When monoclinic PtNiGeSi (P21/m) is calculated with DFT (PBE), the lattice parameter a is 5.379 Å, the b is 3.576 Å and the lattice parameter c is 6.090 Å.
We ran DFT (PBEsol) on the (11-20) surface of Li3AgPCl (R3m) (3.5 Å film) and found that its mean nearest-neighbor separation is 2.349 Å, its vertical distance between the film's topmost and bottommost nuclei is 2.721 Å and its minimum atomic pair distance r_min is 2.288 Å.
When the MnP-type IrSi(100) surface (Pnma) (16.7 Å thick film) is calculated with PW91, the electronic density of states near the Fermi level (within about 0.2 eV) is 0.542 states/eV per atom.
When rhombohedral ScNbC2 (R-3m) is calculated with r2SCAN meta-GGA, the atomic volume is 12 Å³/atom.
When rhombohedral Al2NP (R-3m) is calculated with DFT (PBE), the electronic density of states near the Fermi level (within about 0.2 eV) is 0.204 states/eV per atom and the ⟨v_F⟩ is 8.188 10⁵ m/s.
We ran vdW-DF on the tetragonal YCuAs2(100) surface (P4/nmm) (7.7 Å thick film) and found that its electronic density of states near the Fermi level (within about 0.2 eV) is 0.182 states/eV per atom.
We ran r2SCAN meta-GGA on a (001) slab of MoFe2B4 (thickness t ≈ 12 Å) and found that its electronic density of states near the Fermi level (within about 0.2 eV) is 0.355 states/eV per atom, its electron spin polarization in an energy window around E_F is -40.43 % and its max. atomic spin moment m_s is 1.981 Bohr magnetons.
When the (001) surface of Ge (Cmcm) (19.8 Å film, hydrogen-capped) is calculated with r2SCAN meta-GGA, the calculated smallest valence-to-conduction band gap at the same k-point is 0.569 eV.
We ran DFT (PBE) on the tetragonal SnP(100) surface (11.6 Å thick film) and found that its E_vac − E_F is 4.8 eV.
We ran r²SCAN+D3(BJ) on the tetragonal Cd2ZnSSe2(100) surface (I-4m2) (10.5 Å thick film) and found that its surface energy γ is 0.5 J m-2.
When tetragonal SnCuO2 (P4mm) is calculated with DFT-LDA, the electronic density of states near the Fermi level (within about 0.2 eV) is 0.485 states/eV per atom.
When the tetragonal GeSe2(110) surface (I-42d) (15.0 Å thick film) is calculated with DFT-LDA (remark: doubtful: it includes the strain energy of another functional's geometry), the surface energy γ is 0.6 J m-2.
When a 2D form of GeSi3H (Cl-terminated in place of the outermost H) is calculated with DFT (PBEsol), the mean nearest-neighbor separation is 2.259 Å, the thickness t measured between outermost atomic centres is 14.67 Å and the distance from a substituent to the closest unsubstituted atom of the slab is 2.061 Å.
When PdNiGe2 (Pmn21) is calculated with MACE-MPA-0 (machine-learned potential) (remark: without LO-TO splitting), the highest optical phonon frequency at Γ is 240 cm^-1.
We ran HSE06 hybrid DFT on the (11-20) surface of B2NP (R3m) (5.8 Å film) and found that its electron affinity is 3.9 eV.
We ran mBJ on cubic SrF2 (Fm-3m) and found that its calculated maximum gap around the Fermi energy is 10.84 eV and its calculated energy gap between occupied and unoccupied states is 10.84 eV.